Calculations on Zn3Au2AgSc2 (P-4m2) with r2SCAN yield a shortest Au–Zn distance of 2.78 Å, a first-neighbor distance r(Zn–Zn) of 2.78 Å, a shortest Sc–Au distance of 2.79 Å and a shortest Sc–Ag distance of 2.82 Å.